| Formula | Functional | Lowest optical phonon at the zone centre (negative if imaginary) [cm⁻¹] |
|---|---|---|
| WZ indium arsenide | GFN1-xTB (tight binding) | 15.19 |